Computed values

Formula & Space group & System & Functional & Remark & Result \\
\hline
Ta & Im-3m, no. 229 & tantalum vacancy at the edge dislocation with b = 1/2⟨111⟩, dislocation with b = 1/2⟨111⟩ lying along ⟨112⟩ in the (110) slip plane, defect–image distance 8.0 Å along the line & PBEsol & the same calculation in r2SCAN missed its lab check & binding energy to the dislocation (positive = attractive) 1.98 eV \\
homogeneous gas-phase protolytic reaction between SiH$_2$IOH and H$_2$O producing SiH$_2$(OH)$_2$ and HI & - & - & ωB97X-D3(BJ) & - & activation entropy at 298 K and 1 bar relative to the separated reactants on the singlet surface -158.0 J/(mol K); ΔE$_{ZPE}$ (singlet TS minus separated reactants) 7.6 kJ mol⁻¹ \\
In-Ga-Zn oxide (amorphous, 2:1:3 metal atomic ratio) & - & In atom (bonded to 5 O and 1 H; to 6 O without the defect; 2.31 Å from the defect) at an O vacancy holding one H (charge +1; as H on metal; the missing O was bonded to 3 In and 1 Zn; nearest metals In at 2.0 Å, Zn at 2.3 Å, In at 2.4 Å, In at 2.5 Å and Zn at 2.8 Å) & HSE06 on r2SCAN geometries & such values missed their lab check, which had only other elements; a learned potential made the glass & ¹¹⁵In quadrupole coupling C_Q (eQV_zz/h) 185 MHz \\
polar orthorhombic (space group No. 29) HfO$_2$ co-substituted with Y (6.25% of cation sites) and Ce (3.12% of cation sites) plus compensating O-site vacancies (1.56% of O sites) & - & zero stress, single Hf$_{29}$Y$_2$CeO$_{63}$ SQS, single domain, axis 1 ∥ long axis, axis 3 ∥ P (fluorite reference) & r2SCAN+rVV10 & not checked against measurements & stress-form piezoelectric constant (e33) -1.33 C m⁻²; stress-form piezoelectric constant (e31) -1.29 C m⁻²; stress-form piezoelectric constant (e32) -1.42 C m⁻²; stress-form piezoelectric constant (e15) -0.15 C m⁻²; stress-form piezoelectric constant (e24) 0.60 C m⁻² \\
the reaction Ru(C2H5)Cp(CO)2* → Ru(C2H5)Cp(CO)* + CO* on Ru(0001) precovered with 7.5 CO per nm² & - & 1.59 nm² cell & harmonic transition-state theory on rev-vdW-DF2 & this method missed its lab check on clean surfaces' barriers; may be too fast, as any rise to the separated fragments isn't counted & decadic logarithm of the forward rate coefficient in s⁻¹ at 200 °C 10.3; decadic logarithm of the forward rate coefficient in s⁻¹ at 300 °C 10.8; decadic logarithm of the forward rate coefficient in s⁻¹ at 400 °C 11.2; base-10 logarithm of the reaction probability per incident gas molecule at 300 °C, if not blocked by the layer 0.0 \\
La impurity replacing Hf at the 180° DW on (010) in the polar o-phase (Pca2_1) of Hf$_{0.5}$Zr$_{0.5}$O$_2$ & - & tetragonal pattern preserved, polar layers aligned, layered cation order alternating along c, ε = -2% biaxial ⊥ polar axis, q = -1, site (0, 0, 0) in the non-polar parent cell, 53 Å² of wall per defect, O kept within its cation tetrahedron during wall motion & HSE06 on r2SCAN+rVV10 geometries & not checked against measurements; the wall slides freely from some places; uncorrected for its images' field, which can attract the wall & overall energy barrier for the domain wall to pass the defect, easier direction 0.505 eV; overall energy barrier for the domain wall to pass the defect, harder direction 0.603 eV \\
AlH$_2$_ads + CuI_ads → AlH$_2$I_ads + Cu_ads on mixed Al/Cu-terminated η2-CuAl(001) (b < c < a) & - & - & r2SCAN+rVV10//rev-vdW-DF2 & the same calculation in rev-vdW-DF2 missed its lab check; the saddle is only one stage's, and another may be higher; DFT didn't follow the whole path & activation barrier from reactants adsorbed at infinite separation 0.60 eV \\
monoclinic ZrO2 & P21/c & Cl on O's site next to Ta on Zr's site, charge -2, on the O site with 3 Zr at 2.05 to 2.16 Å, atom: Cl with 3 Zr at 2.44 to 3.31 Å, 1 Ta at 2.46 Å and 8 O at 2.66 to 3.13 Å, part of the defect & HSE06 ΔSCF on r2SCAN geometries & such values missed their lab check, which had only other elements & ΔE$_B$(Cl 2p) relative to Cl_O (q = +1) -0.96 eV \\
In-Ga-Zn oxide (amorphous, 1:1:2 metal atomic ratio) & - & O atom (bonded to 3 Zn; to 1 In and 3 Zn without the defect; 2.07 Å from the defect) at an O vacancy (charge +2; the missing O was bonded to 4 Zn; nearest metals Zn at 2.2 Å, Zn at 2.5 Å, Zn at 2.6 Å, Ga at 3.3 Å and Ga at 3.6 Å) & r2SCAN & such values missed their lab check; a learned potential made the glass; the sign means little, as η is near 1 & C_Q(¹⁷O) -4.22 MHz; asymmetry parameter of the nuclear quadrupole interaction 0.96 \\
C & Fd-3m, no. 227 & V$_{C}$–V$_{C}$ center, charge -1, spin 1/2, about Cs symmetry, nucleus: C with 3 C at 1.50 Å, with the most spin, mean of 2 alike & r2SCAN on HSE06 geometries & may be spin-contaminated & spin density integrated over the atom's Voronoi cell 0.506 electrons \\
clean Ge(111)-2×2 with adatoms & - & reaction Ge2H6(g) → Ge2H5* + H* (dissociative adsorption; Ge2H5 goes to the Ge adatom and H to the Ge rest atom) at an adatom and the nearest rest atom (bare Ge and bare Ge), 1.66 nm² cell & HSE06-D3(BJ)//r2SCAN+rVV10 & r2SCAN+rVV10 missed its lab check on barriers; a lower path may exist & activation barrier relative to the adsorbed state 1.06 eV; apparent activation energy (TS relative to the separated reactants) 0.50 eV; activation energy for the back reaction 1.90 eV; overall reaction barrier, maximum energy rise from any state to a subsequent state 1.06 eV \\
Ga-Zn-O in the amorphous phase (Ga:Zn at. ratio 5:1) & - & O atom (bonded to 3 Ga at 1.85 to 2.08 Å), no defects, quench #4 & LAK on r2SCAN geometries & such values missed their lab check; a learned potential made the glass; the sign means little, as η is near 1 & C_Q(¹⁷O) 4.22 MHz \\
adsorbate-free W(110) & - & Si atom (in C8H21N2Si; bonded to 2 H and 2 N, and to 2 W of the surface) of reacted SiH2(NEt2)2 (split into C8H21N2Si (on W) and H (on W)), surface coverage 0.67 nm⁻² & r2SCAN ΔSCF on r2SCAN+rVV10 geometries & its lab check passed, but had no case like this; other products may be lower & Si 2p3/2 BE (vs. E$_F$, one-point calibration to experiment) 100.69 eV \\
bare Pd(111) & - & Si atom (in Cl3Si; bonded to 3 Cl, and to 3 Pd of the surface) of reacted SiHCl3 (split into Cl3Si (on Pd) and H (on Pd)), coverage 0.95 per nm² & r2SCAN ΔSCF on r2SCAN+rVV10 geometries & not checked against measurements; other products may be lower & work-function-corrected Si 2p3/2 binding-energy shift (φ of the adsorbate-free surface added) relative to Si coordinated by H and 3 Cl in the free SiHCl$_3$ molecule -3.20 eV; initial-state part of the Si 2p3/2 shift (relative to Si bonded to H and 3 Cl in gaseous SiHCl3, after adding the adsorbate-free surface's work function) -0.08 eV; final-state (screening) part of the Si 2p3/2 shift (relative to Si bonded to H and 3 Cl in gaseous SiHCl3, after adding the adsorbate-free surface's work function) -3.12 eV \\
NbSi2 & P6222 & free-standing 1.76 nm thick (0001) film, 8 atomic layers & PBEsol + non-self-consistent spin-orbit coupling on rescaled r2SCAN geometries & - & Fermi-level DOS per atom 0.614 states/(eV atom) \\
single Sb atom adsorbed at the B step edge (triangular microfacet) of Pt(111) & - & - & RPBE & the same calculation in r2SCAN+rVV10 missed its lab check on barriers & hop barrier on the terrace at the top of the step 0.292 eV \\